full matrix elements in PBEsol, on HSE06's bands gives MgHg2CdGe2Si2P8 (P-4) (carriers: holes) a mobility of holes computed using the full matrix elements of 330 cm²/(V s).